crystal  symmetry  case  functional  remark  result
(1 0 0)-oriented SrAuP surface  I4_1md  t_film = 4.3 Å  HISS+SOC  doubtful: this k-mesh is coarse for a metal  ionization energy 2.20 eV
(0 1 0)-oriented MgCd4SeTe4 surface  Cm  t_film = 4.5 Å  hybrid DFT (HSE06)  -  surface energy 0.22 J/m2